| crystal | symmetry | case | theory | remark | result |
|---|---|---|---|---|---|
| BaMgAu2Zn | I-4m2, #119 | - | LDA | - | average volume per atom 22.0 A^3/atom |
| MgTiPdIn | P4mm, #99 | on the lattice of MgTiCuIn | LDA | - | density of electronic states g(E) within roughly 0.2 eV on either side of the Fermi level 0.918 states/eV per atom; mean Fermi velocity ⟨v_F⟩ 2.780 10⁵ m/s |
| SiGe7 | P-4m2, #115 | - | HSE06 | - | wavenumber of the lowest-lying optical phonon at the Brillouin zone centre (negative if imaginary) 75.12 1/cm |
| BaBi2O6 | P-31m, #162 | - | PET-OMat-S (machine-learned potential) | - | Voigt–Reuss–Hill shear modulus 27.87 GPa; Young's modulus E in the Hill approximation 73.21 GPa; stiffness matrix element C11 139.3 GPa; stiffness matrix element C12 73.00 GPa; stiffness matrix element C13 37.12 GPa; stiffness matrix element C33 69.85 GPa |
| K4AuCl3 | Pm-3m | - | LDA | - | calculated lowest direct band-gap energy E_dir 3.865 eV |
| BeZnSn2N4 | I-4, #82 | - | PET-MAD-S 1.6+D3(BJ) (machine-learned potential) | - | Voigt–Reuss–Hill shear modulus 83.62 GPa; Young's modulus E in the Hill approximation 213.6 GPa; stiffness matrix element C11 216.9 GPa; stiffness matrix element C12 129.4 GPa; stiffness matrix element C13 127.2 GPa; stiffness matrix element C33 239.8 GPa |
| Sr2PbS4 | P2_1/m, #11 | - | PET-MAD-S 1.6 (machine-learned potential) | - | average volume per atom 28.0 A^3/atom |
| Cs3KS2 | P-4m2 | - | r2SCAN | - | average volume per atom 42.8 A^3/atom |
| K2CdSnS4 | C2, #5 | - | r2SCAN+D3(BJ)-ATM | without LO-TO splitting | top zone-centre optical mode 356 1/cm |
| YAgSn | P-6m2, #187 | - | optB86b-vdW | - | E_form -0.60 eV/atom |
| Lu2TiNbGe2 | P-4m2, #115 | - | PBEsol | - | density of electronic states g(E) within roughly 0.2 eV on either side of the Fermi level 0.822 states/eV per atom |
| Y2AgSi | Fm-3m, #225 | - | MS-PBEl | - | average volume per atom 22.8 A^3/atom |
| Li5PS | P4/mmm, #123 | - | PBEsol | - | wavenumber of the lowest-lying optical phonon at the Brillouin zone centre (negative if imaginary) 166.7 1/cm; mean high-frequency relative permittivity 5.825; isotropically averaged refractive index n(λ → ∞) 2.413; optical birefringence (extraordinary minus ordinary) -0.012 |
| La2HfZrO7 | Cm, #8 | at 5 GPa | r2SCAN | - | D_calc 7.531 g/cc; average distance from each atom to its closest neighbor 2.181 Å; shortest center-to-vertex distance in the Hf coordination polyhedron 2.153 Å; maximum first-shell bond length around hafnium 2.155 Å; ΔV/V_0 -27.14 % |
| Ag2Pd3Zn | P4/mmm | - | PBEsol | - | incompressibility 158 GPa |
| RbAu3S2 | P-3m1 | - | SevenNet-0 (machine-learned potential) | - | Voigt–Reuss–Hill shear modulus 1.84 GPa; Young's modulus E in the Hill approximation 5.15 GPa; stiffness matrix element C11 9.25 GPa; stiffness matrix element C12 6.99 GPa; stiffness matrix element C13 8.06 GPa; stiffness matrix element C33 17.77 GPa |